First-principles data

Q: What does CHGNet 0.3.0 (machine-learned potential) give for Ti4H5 (space group P-42m) (-3% (001) biaxial strain)?
A: The energy relative to the unstrained cell is 3.027 meV/atom and the mean in-plane stress, positive in tension is -1.897 GPa.

Q: What does PBE give for LiPt2Sn (space group P63/mmc) (+0.75% biaxial strain in the (0001) plane)?
A: The energy relative to the unstrained cell is 1.349 meV/atom and the mean in-plane stress, positive in tension is 1.529 GPa.

Task: estimate the PET-OMat-S (machine-learned potential) result for GeSi2C2Sn (space group Imm2) (-0.75% biaxial strain in the (010) plane).
Answer: energy relative to the unstrained cell 1.393 meV/atom and mean in-plane stress, positive in tension -1.970 GPa

Q: What does GFN1-xTB (tight binding) give for fluorite-type cobalt disilicide ((111)-plane biaxial strain: -1.5%, cell clamped out of plane)?
A: The energy relative to the unstrained cell is 7.476 meV/atom and the mean in-plane stress, positive in tension is -6.285 GPa.

Q: What does MEAM (force field) give for Mn2FeNi9 (space group Cmmm) (+1% biaxial strain in the (001) plane)?
A: The energy relative to the unstrained cell is 1.481 meV/atom and the mean in-plane stress, positive in tension is 2.085 GPa.

Task: estimate the PBE result for zirconium oxysulfide (space group P2_13) ([111] axis strained uniaxially by +1.5%).
Answer: energy relative to the unstrained cell 1.515 meV/atom and uniaxial stress, positive in tension 2.032 GPa

Task: estimate the MACE-MPA-0 (machine-learned potential) result for B2 PdAl (+0.5% (110) biaxial strain).
Answer: energy relative to the unstrained cell 0.520 meV/atom and mean in-plane stress, positive in tension 1.146 GPa

Q: What does SevenNet-l3i5 (machine-learned potential) give for HZO (space group I4_1/a) ((001)-plane biaxial strain: +4.5%, cell clamped out of plane)?
A: The energy relative to the unstrained cell is 74.81 meV/atom and the mean in-plane stress, positive in tension is 20.03 GPa.

Q: What does MACE-MPA-0 (machine-learned potential) give for Mg2Zn2SeTe3 (space group Pm) (+3% (001) biaxial strain)?
A: The energy relative to the unstrained cell is 12.97 meV/atom and the mean in-plane stress, positive in tension is 2.176 GPa.

Task: estimate the r2SCAN result for platinum(II) sulfide (space group P4_2/mmc) (+1.8% shear, axes [110] and [001]).
Answer: energy relative to the unstrained cell 0.547 meV/atom and shear stress 0.522 GPa

Task: estimate the EAM (force field) result for FeCo7 (space group Cmm2) (-1% uniaxial strain along [010]).
Answer: energy relative to the unstrained cell 1.008 meV/atom and uniaxial stress, positive in tension -2.896 GPa

Task: estimate the r2SCAN result for WMoO6 (space group Amm2) ((001)-plane biaxial strain: +2%, cell clamped out of plane).
Answer: energy relative to the unstrained cell 12.29 meV/atom and mean in-plane stress, positive in tension 6.701 GPa

Q: What does GFN1-xTB (tight binding) give for Ga3AlAs4 (space group Pmm2) (+2% (100) biaxial strain)?
A: The energy relative to the unstrained cell is 5.809 meV/atom and the mean in-plane stress, positive in tension is 2.018 GPa.

Q: What does PET-OMat-S (machine-learned potential) give for GeSi2O6 (space group C222) ([001] axis strained uniaxially by +1.6%)?
A: The energy relative to the unstrained cell is 0.988 meV/atom and the uniaxial stress, positive in tension is 1.332 GPa.

Q: What does PET-OMat-S (machine-learned potential) give for IGZO (space group R3m) ([11-20] axis strained uniaxially by -1%)?
A: The energy relative to the unstrained cell is 0.593 meV/atom and the uniaxial stress, positive in tension is -1.552 GPa.

Q: What does r2SCAN give for NaLiSb2Se4 (space group Pmm2) (-1% uniaxial strain along [001])?
A: The energy relative to the unstrained cell is 0.269 meV/atom and the uniaxial stress, positive in tension is -0.351 GPa.